{"compound": "CrAm6Si2S14", "space_group": "P3, trigonal", "method": "r²SCAN", "minimum silicon–sulfur bond distance d_min [Å]": 2.09, "minimum chromium–sulfur bond distance d_min [Å]": 2.45, "minimum americium–sulfur bond distance d_min [Å]": 2.76}
{"compound": "Mn3ZnC", "space_group": "Pm-3m", "method": "r²SCAN", "minimum manganese–carbon bond distance d_min [Å]": 1.99, "minimum manganese–zinc bond distance d_min [Å]": 2.81}
{"compound": "Cs3Ca2H7", "space_group": "Cmmm, orthorhombic", "method": "r²SCAN+rVV10", "minimum calcium–hydrogen bond distance d_min [Å]": 2.24, "minimum cesium–hydrogen bond distance d_min [Å]": 3.18}
{"compound": "Rb3Ac3PuO8", "space_group": "R-3m, rhombohedral", "method": "r²SCAN", "minimum plutonium–oxygen bond distance d_min [Å]": 2.27, "minimum actinium–oxygen bond distance d_min [Å]": 2.51, "minimum rubidium–oxygen bond distance d_min [Å]": 3.02}
{"compound": "SrAcPt2", "space_group": "Amm2, orthorhombic", "method": "r²SCAN", "closest Pt–Pt contact distance [Å]": 2.94, "minimum actinium–platinum bond distance d_min [Å]": 3.15, "minimum strontium–platinum bond distance d_min [Å]": 3.15}
{"compound": "La3UZr2N6", "space_group": "C2/m", "method": "r²SCAN", "minimum uranium–nitrogen bond distance d_min [Å]": 2.29, "minimum zirconium–nitrogen bond distance d_min [Å]": 2.31, "minimum lanthanum–nitrogen bond distance d_min [Å]": 2.65}
{"compound": "Sr2CaIrO6", "space_group": "Fm-3m, cubic", "method": "r²SCAN", "minimum iridium–oxygen bond distance d_min [Å]": 1.91, "minimum calcium–oxygen bond distance d_min [Å]": 2.20, "minimum strontium–oxygen bond distance d_min [Å]": 2.91}
{"compound": "AgCuF5", "space_group": "P-1, triclinic", "method": "r²SCAN+U", "minimum copper–fluorine bond distance d_min [Å]": 1.87, "minimum silver–fluorine bond distance d_min [Å]": 1.92}
{"compound": "ZnNb4Te8", "space_group": "F-43m, cubic", "method": "r²SCAN+rVV10", "minimum zinc–tellurium bond distance d_min [Å]": 2.62, "minimum niobium–tellurium bond distance d_min [Å]": 2.73}
{"compound": "Cr4GaAl", "space_group": "Cmmm, orthorhombic", "method": "r²SCAN", "closest Cr–Cr contact distance [Å]": 2.52, "minimum chromium–aluminum bond distance d_min [Å]": 2.63, "minimum chromium–gallium bond distance d_min [Å]": 2.63}
{"compound": "SrCa3F8", "space_group": "Pm-3m, cubic", "method": "r²SCAN", "minimum calcium–fluorine bond distance d_min [Å]": 2.38, "minimum strontium–fluorine bond distance d_min [Å]": 2.45}
{"compound": "Ti3Nb2Mo3", "space_group": "Immm, orthorhombic", "method": "r²SCAN", "minimum titanium–molybdenum bond distance d_min [Å]": 2.60, "minimum niobium–molybdenum bond distance d_min [Å]": 2.62}